Simulation summary

crystal	space group	system	method	result
Pd$_6$SbTe$_2$	I4mm	-	r2SCAN+rVV10+SOC	V/N 18.9 A^3/atom
Fe$_5$Hf	F-43m	under biaxial strain of -2% in the (001) plane	DFT-r2SCAN	V/N 13.0 A^3/atom
NiO$_6$Sb$_2$Sr	R3	constrained to the SrPdSb$_2$O$_6$ lattice	DFT-r2SCAN	calculated energy gap 0.88 eV
Bi$_2$O$_{10}$Te$_3$	C2/c	-2.25% (001) biaxial strain, out-of-plane dimension fixed	DFT-r2SCAN	calculated energy gap 2.95 eV